First-principles data

MACE-MPA-0 (machine-learned potential) run on LaYTaNbO8 (P2, monoclinic) finished: bulk modulus B0 = 137 GPa
MACE-MPA-0 (machine-learned potential) run on pyrite-type NiS2 (Pa-3, cubic), point defect P(S), substitution level 1/16 finished: substitutional energy = -0.42 eV
MACE-MPA-0 (machine-learned potential) run on In6Ga2P6AsSb (Cm) finished: bulk modulus B0 = 63 GPa
DFT (PBE) run on Ru2Pt(001) (Immm, orthorhombic), film 8.3 angstroms in thickness finished: density of states N(E) averaged over approximately EF ± 0.2 eV = 1.721 states/eV per atom
DFT (PBE) run on fluorite-type CoSi2 (Fm-3m), (111) surface, 9.3 Å film finished: density of states N(E) averaged over approximately EF ± 0.2 eV = 0.689 states/eV per atom
r2SCAN meta-GGA run on FeCoNi, (010) film, about 9 Å thick (on the ordered crystal's own axes), with Mn for the outermost Fe finished: density of states N(E) averaged over approximately EF ± 0.2 eV = 0.854 states/eV per atom, near-EF spin polarization = -69.90 %, largest single-site spin moment (m_max) = 3.736 μ_B
DFT (PBEsol) run on MnAl (Pm-3m, cubic), point defect Cd(Al), substitution level 1/16 finished: density of states N(E) averaged over approximately EF ± 0.4 eV = 0.905 states/eV per atom, near-EF spin polarization = -70.33 %, cell spin magnetic moment = 30.62 μ_B, largest single-site spin moment (m_max) = 1.993 μ_B
DFT (PBEsol) run on ordered Mg0.8Zn0.2O (R-3m, rhombohedral) finished: VRH shear modulus G = 107.8 GPa, E_VRH = 265.7 GPa, elastic constant C11 = 327.3 GPa, elastic constant C12 = 89.90 GPa
DFT-LDA run on NbS2, neutral point defect V(Nb) in a sheet, periodic cell with 36 atoms (remark: doubtful) finished: density of states N(E) averaged over approximately EF ± 0.4 eV = 0.649 states/eV per atom
DFT (PBEsol) run on ScGa2PO7 (Cm, monoclinic) (remark: doubtful) finished: orientationally averaged effective hole mass (harmonic average) = 4.746 m0
AM05 run on LaCu2InO4 (P-1, triclinic), point defect Hg(In), substitution level 1/4 (remark: doubtful: it includes the strain energy of another functional's geometry) finished: substitutional energy = 2.80 eV
DFT-LDA run on ordered Sn0.2Si0.8C (P3m1, trigonal), neutral point defect Si(Sn), 40 atoms per supercell, pure elements as reference (remark: doubtful: it includes the strain energy of another functional's geometry) finished: E_f = -2.66 eV
DFT (PBEsol) run on Si2N2O, (110) film, thickness ≈ 9 Å finished: CBM depth below vacuum = 3.13 eV
r2SCAN meta-GGA run on PbSiC2 (P3m1), neutral Si-on-C antisite (site 6 of 6), 36-atom cell, from the pure elements (remark: doubtful: it includes the strain energy of another functional's geometry) finished: E_f = 1.49 eV
DFT (PBEsol) run on alumotantite (AlTaO4), (010) slab, film 16.9 angstroms in thickness finished: computed band gap = 3.23 eV
PBE0 run on vacancy-ordered double perovskite Rb2PtBr6 (Fm-3m, cubic), neutral point defect V(Br), periodic cell with 36 atoms finished: computed maximum bandgap in the neighbourhood of the Fermi energy = 2.424 eV, computed electronic gap between occupied and empty levels = 2.424 eV, cell spin magnetic moment = 1 μ_B, largest single-site spin moment (m_max) = 0.494 μ_B